crystal, space group, method, remark, E_f [eV/atom], expt.
cubic In2SiF6, "Fm-3m, cubic", DFT (r2SCAN), -, -2.7, -
tetragonal Fe3Ag3Sb2, "P4mm, tetragonal", DFT (r2SCAN), doubtful: it includes the strain energy of another functional's geometry, 0.2, -
orthorhombic Mg2GeZnO4, "Amm2, orthorhombic", DFT (LDA), doubtful: it includes the strain energy of another functional's geometry, -2.0, -
HfTiC2, R-3m, DFT (PBEsol), -, -0.9, -
tetragonal InGaAl2Sb4, "P-4m2, tetragonal", DFT (PBE), -, -0.1, -
trigonal Ta2NbC3, "P-3m1, trigonal", DFT (LDA), -, -0.7, -
cubic SnS2O6, "Pa-3, cubic", DFT (PBE), -, -1.2, -
hexagonal ThHg2, "P63/mmc, hexagonal", LAK, doubtful: it includes the strain energy of another functional's geometry, 0.1, -
orthorhombic Ho6Co2Sn, "Immm, orthorhombic", DFT (PBE), -, -0.3, -
NiSi2, Fm-3m, DFT (PBEsol), -, -0.4, formation enthalpy = -20.7 kcal/mol (CaF2 type)
trigonal CdCu3S4, "P3m1, trigonal", DFT (LDA), -, -0.4, -
orthorhombic Ba2BiNbO6, "Amm2, orthorhombic", DFT (PBE), -, -2.4, -
PtPdSi, Pm, RPBE, -, -0.6, -
AlGa3P3As, Cm, PBE+D3(BJ), doubtful: it includes the strain energy of another functional's geometry, -0.4, -
tetragonal ZrNbCN, "P4/mmm, tetragonal", DFT (PBEsol), -, -1.2, -
tetragonal InGa2PSb2, "I-4m2, tetragonal", DFT (PBEsol), -, -0.1, -